Simulation summary

Formula, Symmetry, Case, Functional, Remark, Result
HgAlInSe2Te2, "C2, monoclinic", -, r2SCAN, -, hole mass (harmonic mean over directions) 0.287 m_e
RbPH, "P1, triclinic", -, r2SCAN, -, hole mass (harmonic mean over directions) 2.239 m_e; shear modulus (Hill average) 4.12 GPa; Young's modulus (Hill average) 11.10 GPa; Poisson's ratio (Hill average) 0.345; longitudinal speed of sound in a polycrystal 2.773 km/s
ordered TaPtAl0.5In0.5, "P-4m2, tetragonal", -, MS1, doubtful, hole mass (harmonic mean over directions) 0.243 m_e
SnO, Pmn21, +3.6% shear strain between [001] and [010], rev-vdW-DF2, -, hole mass (harmonic mean over directions) 0.882 m_e; energy relative to the unstrained cell 1.004 meV/atom; shear stress 0.465 GPa
InGe3O6H3, "R3m, rhombohedral", -, mBJ, doubtful, hole mass (harmonic mean over directions) 3.464 m_e
YAgSe2, "C2/m, monoclinic", -1.5% biaxial strain in the (100) plane, r2SCAN, -, "hole mass (harmonic mean over directions) 0.386 m_e; energy relative to the unstrained cell 3.427 meV/atom; mean in-plane stress, positive in tension -1.379 GPa"
C5H11NO2, "P2_1/c, monoclinic", -, r²SCAN+D3(BJ), doubtful, hole mass (harmonic mean over directions) 5.039 m_e
Sc2O3 (scandium oxide), "Pbca, orthorhombic", -, HSE06, doubtful, hole mass (harmonic mean over directions) 1.280 m_e
CdSrSc4O8, "P-31m, trigonal", -, SCAN+rVV10, doubtful, hole mass (harmonic mean over directions) 3.434 m_e
ordered As2Te1.5S1.5, "Cm, monoclinic", +2.4% biaxial strain in the (001) plane, rev-vdW-DF2, -, "hole mass (harmonic mean over directions) 0.834 m_e; energy relative to the unstrained cell 5.578 meV/atom; mean in-plane stress, positive in tension 1.442 GPa"
CaTiPb2O6, "P4mm, tetragonal", -, r2SCAN, -, hole mass (harmonic mean over directions) 0.749 m_e
CuNCO, "P2_1/m, monoclinic", -1.5% biaxial strain in the (001) plane, r²SCAN+D3(BJ), doubtful, hole mass (harmonic mean over directions) 1.522 m_e
SrSn3Ti4O12, "Amm2, orthorhombic", -1% uniaxial strain along [010], PBEsol, doubtful, hole mass (harmonic mean over directions) 0.760 m_e
BaBiSe2F, P4/nmm, +1% uniaxial strain along [110], HSE06, doubtful: two programs disagree under PBEsol, hole mass (harmonic mean over directions) 0.252 m_e
Li2SnBr6, P-31m, -, rev-vdW-DF2, doubtful, hole mass (harmonic mean over directions) 0.906 m_e
ScBiS3, "R3c, rhombohedral", +1% biaxial strain in the (0001) plane, r²SCAN+rVV10, -, hole mass (harmonic mean over directions) 0.998 m_e